DFT results

Formula; Space group; Case; Functional; Result
Co2IrSi6; I4/mmm; -; DFT-PBE; average volume per atom 13.7 Å³ per atom
NbW3S7Se; P3m1; -1% uniaxial strain along [1-100]; PBE+D3(BJ); calculated VBM–CBM gap 0.00 eV